Computed values

KAsS₂ (No. 164)
functional: DFT-PBEsol
real refractive index (193 nm): 0.703
imaginary part of the refractive index at 193 nm: 1.452
directionally averaged long-wavelength refractive index: 3.186

NaInF₂Cl₂ (No. 123)
functional: DFT-PBEsol
real refractive index (193 nm): 1.674
imaginary part of the refractive index at 193 nm: 0.484
directionally averaged long-wavelength refractive index: 1.609
n_e − n_o: 0.185